Simulation summary

formula  space group  case  functional  remark  result  lab value
rhombohedral Sn2Pb3Si3  #160  (0001) plane strained biaxially by -2%  DFT-PBEsol  doubtful: the k-mesh, or the interpolation on it, may be too coarse  DOS within ~0.2 eV of E_F 0.131 states/eV per atom  -
tetragonal SrAl2ZrO6  #123  under 6 GPa  DFT-PBE  -  computed electronic band gap 1.80 eV  -
AlB5N6  Amm2  -  rev-vdW-DF2  -  computed smallest valence-to-conduction band gap at the same k-point 2.868 eV  -
ScAlO3  R32  -  SevenNet-0 (machine-learned potential)  -  bulk modulus 196 GPa  ScAlO3 (GdFeO3-type perovskite, Pnma): bulk modulus = 218 GPa (isothermal, from high-pressure compression)
trigonal Ti3Mo3Al2C4  #156  (10-10) plane strained biaxially by +1%  PET-OMat-S (machine-learned potential)  -  cell volume per atom 12.7 Å³/atom  -
LiAu2  P6/mmm  -  DFT-r2SCAN  -  DOS within ~0.2 eV of E_F 0.249 states/eV per atom; Fermi-surface average of v_F 12.31 10⁵ m/s  -
HfZrO4  R-3m  -  DFT-HSE06  -  computed electronic band gap 5.11 eV  -
trigonal AlBN2  #156  -2% strain applied along the [11-20] axis  DFT-PBEsol  -  hole eff. mass (directional harmonic avg.) 0.858 m0; strain energy 4.023 meV/atom; uniaxial stress σ (positive in tension) -7.446 GPa  -